First-principles data

SrLiP (space group P6̄m2) | hybrid DFT (HSE06) | theoretical band gap 1.4 eV
BaGeAs₂ (space group I4̄2d) | hybrid DFT (HSE06) | theoretical band gap 0.6 eV
MnKO₂ (space group P2₁/m) | hybrid DFT (HSE06) | theoretical band gap 3.9 eV
TiInS₂ (space group P3m1) | r²SCAN+rVV10 | field gradient Vzz (In) 9.56 ×10²¹ V/m² | field gradient's asymmetry (In) 0.00 | quadrupole coupling size (In) 178 MHz | highest NQR line (In) 29.7 MHz | field gradient Vzz (Ti) -2.10 ×10²¹ V/m² | field gradient's asymmetry (Ti) 0.00
ZnCdGe₂P₄ (space group I4̄) | GW (G₀W₀@r²SCAN) | theoretical least direct gap 1.89 eV | quasiparticle weight at valence top 0.77 | quasiparticle weight at conduction bottom 0.78 | theoretical band gap with spin-orbit coupling 1.87 eV | theoretical least direct gap with spin-orbit coupling 1.88 eV
CaCo2CP (space group Cmcm) | DFT (r2SCAN) (remark: metallic, and in good metals electrons carry most of the heat) | bulk over shear modulus 1.65 | longitudinal sound speed 7.29 km/s | transverse sound speed 4.22 km/s | mean sound speed 4.68 km/s | Debye temperature 601 K | minimum lattice thermal conductivity 1.6 W/(m K)
IrRuMn₆ (space group P4/m) | DFT (r2SCAN) | interband ε2 (0.5 eV) 59 | interband ε2 (0.75 eV) 52 | interband ε2 (1 eV) 38 | interband ε2 (1.25 eV) 30 | interband ε2 (1.5 eV) 26 | interband ε2 (2 eV) 31
Na3LiNiSeO6 (space group C2) | r²SCAN+U | quadrupole coupling size (Ni) 2.62 MHz | highest NQR line (Ni) 1.33 MHz | field gradient Vzz (Se) -1.47 ×10²¹ V/m² | field gradient's asymmetry (Se) 0.37
C₁₂H₁₁Cl₂HgNO₃ (space group P1̄) | r²SCAN+rVV10 | distance to the next valence band 0.09 eV
Sc3Mg3Rh2 (space group P-62m) | DFT (r2SCAN) | nearest neighbours (Sc–Rh) 2.76 Å | nearest neighbours (Mg–Rh) 2.97 Å
ZrBa₂GeO₆ (space group Fm3̄m) | DFT (r2SCAN) | electron density of states mass 0.94 m_e | effective density of conduction states at 300 K 2.3e+19 per cm³ | distance to the next conduction band 0.32 eV | hole mass 2.0 m_e | hole density of states mass 6.8 m_e | effective density of valence states at 300 K 4.4e+20 per cm³
CoCrHf (space group Imma) | DFT (r2SCAN) | volume 14 Å³/atom
ZrHgI₂ (space group R3m) | r²SCAN+rVV10 | energy of formation -0.7 eV/atom
Mn₃Gd₂Sb₄S₁₂ (space group P1̄), Mössbauer signal from 121Sb nuclei | DFT (r2SCAN) | mean isomer shift against InSb -6.46 mm/s
Ga₅PtHf (space group P4/mmm) | DFT (r2SCAN) | colour CIELAB (L*) 81 | colour CIELAB (a*) 4 | colour CIELAB (b*) 2 | colour CIELAB (C*) 4
Pt₂Rh₃Nb₃ (space group Pmmm) | DFT (r2SCAN) | mean Bader charge (Nb) 1.25 e | mean Bader charge (Rh) -0.52 e | mean Bader charge (Pt) -1.10 e